Crystal & Symmetry & System & measured & Theory & Result \\
\hline
ZnSnSSe & P3m1 & +3% biaxial strain in the (0001) plane, other dimensions held & - & GW (G0W0 from PBEsol) & calculated direct band gap 1.227 eV \\
Al6NP3As2 & Pm & - & - & DFT (r2SCAN) & calculated direct band gap 0.476 eV \\
Ba3SiSe & Imma & - & - & hybrid DFT (HSE06) & calculated direct band gap 0.671 eV; hole eff. mass (directional harmonic avg.) 1.240 mₑ \\
SiGe & P-6m2 & -1.5% biaxial strain in the (10-10) plane & - & evGW0@r²SCAN & calculated direct band gap 1.326 eV \\
LuYLa2O6 & Pm & - & - & hybrid DFT (HSE06) & calculated direct band gap 5.694 eV \\
PdSeBr & C2/m & - & - & hybrid DFT (HSE06) & calculated direct band gap 2.007 eV \\
Zn7MgS4Se4 & P3m1 & - & - & DFT-PBEsol & calculated direct band gap 1.487 eV \\
fergusonite yttrium niobate & C2/c & - & optical gap = 4.4 eV (luminescence excitation spectrum) & hybrid DFT (HSE06) & calculated direct band gap 5.380 eV \\